| Crystal | Symmetry | System | Theory | Result |
|---|---|---|---|---|
| La₂MgSi₂ | P4/mbm | - | r2SCAN meta-GGA | net magnetization 0.00 Bohr magnetons per atom |
| (112̄0) Ge₂N₄Si surface | R3̄ | - | r2SCAN meta-GGA | E_surf 2.28 J m⁻² |
| La₁₅O₁₆ReS₈Se₄ | Pmm2 | - | r2SCAN meta-GGA | formation energy -2.95 eV atom⁻¹ |
| LuS₈V₆ | P2/m | anion: S | r2SCAN meta-GGA | reaction energy for hydrolysis to H₂S -1.03 eV per H₂O |
| Ni₃O₈ | R3̄ | - | r2SCAN meta-GGA | G 82 GPa; Young's modulus of elasticity 207 GPa |
| Mg2Ta2W3N8 | Cmcm | - | r2SCAN meta-GGA | D_calc 11.48 g cm⁻³; crystal binding energy relative to isolated atoms 6.51 eV atom⁻¹ |
| W3Ni2N | P4132 | (211) surface, no spin | r2SCAN meta-GGA | E_surf 3.13 J m⁻² |
| BaBi₃Na₂O₁₃Tc | R3 | - | vdW-DF-cx | net magnetization 0.00 Bohr magnetons per atom |